- orthorhombic Zn2PdAgBa in F222, no. 22: MS1 density of states within about 0.4 eV of the Fermi energy 0.439 states/eV per atom
- tetragonal Co2RuTa in I4/mmm, no. 139, (100) face, 3.7 Å film: DFT-HSE06 density of states within about 0.2 eV of the Fermi energy 0.625 states/eV per atom, spin polarisation near the Fermi level 25.47 %, largest on-site spin moment 1.857 Bohr magnetons
- tetragonal InIr4La2As3 in P-4m2, no. 115, Ge-on-As substitution (GeAs) (8-fold site), 1 in 12: PET-OMAD-S (machine-learned potential) ΔE_sub -0.10 eV
- tetragonal ordered K0.5Na0.5LiS in P4mm, no. 99, neutral vacant S site (VS) (site 2 of 2), 24-atom cell, from the pure elements: AM05 (remark: doubtful: it includes the strain energy of another functional's geometry) defect formation enthalpy ΔHf 4.68 eV
- rhombohedral ZnPt2Sc4 in R-3m, no. 166, Ti-on-Sc substitution (TiSc) (11-fold site), 1 in 16: DFT-PBEsol density of states within about 0.4 eV of the Fermi energy 0.799 states/eV per atom
- trigonal Sn2CaTe3 in P-3m1, no. 164, (11-20) face, 6.7 Å film: DFT-HSE06 average nearest-neighbour interatomic distance 2.964 angstrom, vertical distance between the film's topmost and bottommost nuclei 4.586 angstrom, shortest interatomic distance d_min 2.874 angstrom
- Pd2YSi2, (100) surface slab, about 8 Å thick, with Ni for the outermost Pd: DFT-PBEsol average nearest-neighbour interatomic distance 2.426 angstrom, separation of the outermost nuclei along the surface normal 6.232 angstrom, first-neighbor distance from a substitutional site to the film's host atoms 2.249 angstrom
- tetragonal Ga3V5 in I-4m2, no. 119: DFT-HSE06 (remark: doubtful: it includes the strain energy of another functional's geometry) ΔHf -0.28 eV per atom
- rhombohedral Cu3Pt5 in R-3m, no. 166: DFT (LDA) density of states within about 0.4 eV of the Fermi energy 0.748 states/eV per atom
- Pd17PtTe12 in Amm2: r2SCAN+SOC density of states within about 0.4 eV of the Fermi energy 0.531 states/eV per atom
- AlBAs2 in P-4m2, (100) surface, 9.1 Å film: DFT (LDA) ionization energy 4.76 eV
- rhombohedral Al2In3N4As in R3m, no. 160, (11-20) face, 3.5 Å film: DFT-PBEsol E_vac − E_CBM 4.00 eV
- rhombohedral La2PoH4 in R-3m, no. 166, neutral vacant H site (VH) (6-fold site), 49-atom cell: DFT-HSE06 calculated largest Eg near the Fermi energy 1.027 eV, calculated gap between the highest occupied and lowest unoccupied levels 0.797 eV, net spin magnetization integrated over the cell 1 Bohr magnetons, largest on-site spin moment 0.051 Bohr magnetons
- rhombohedral Sn6AuNi in R-3, no. 148, (11-20) face, 12.7 Å film: DFT-PBEsol density of states within about 0.2 eV of the Fermi energy 0.462 states/eV per atom
- orthorhombic PtCaGe in Imm2, no. 44, (100) face, 4.3 Å film: DFT-HSE06 density of states within about 0.2 eV of the Fermi energy 0.271 states/eV per atom
- Mg2Pt4Pd2B in I4/mmm, (101) surface, 18.6 Å film: v2-sregTM WF 4.97 eV